Simulation summary

Sc5TeSe5 [C2/m, #12]
functional: r²SCAN
calculated band gap with spin-orbit coupling: 0.00 eV

La2Ir3CuP4 [P-4m2, #115]
functional: r²SCAN
calculated band gap with spin-orbit coupling: 0.00 eV

MnRh2Pt3 [C2/c, #15]
functional: r²SCAN
calculated band gap with spin-orbit coupling: 0.00 eV

Dy2Re3Si5 [P4/mnc]
functional: r²SCAN
remark: 4f levels left out
calculated band gap with spin-orbit coupling: 0.00 eV

WFeNiIr [I-4m2, #119]
functional: r²SCAN
calculated band gap with spin-orbit coupling: 0.00 eV

LaRh2Sn4 [Pnma, #62]
functional: r²SCAN
calculated band gap with spin-orbit coupling: 0.00 eV

Y3AuAl3Sn2 [P-62m]
functional: r²SCAN
calculated band gap with spin-orbit coupling: 0.00 eV

WMoCr2 [P4/mmm, #123]
functional: r²SCAN
calculated band gap with spin-orbit coupling: 0.00 eV

W3O8 [Cmmm, #65]
functional: r²SCAN+U
calculated band gap with spin-orbit coupling: 0.00 eV

HfTiSn [P63/mmc, #194]
functional: r²SCAN
calculated band gap with spin-orbit coupling: 0.00 eV

Tl2FeHfO6 [R3, #146]
functional: r²SCAN+U
calculated band gap with spin-orbit coupling: 0.00 eV

ThCr2Si2-type TlCo2S2
functional: r²SCAN
calculated band gap with spin-orbit coupling: 0.00 eV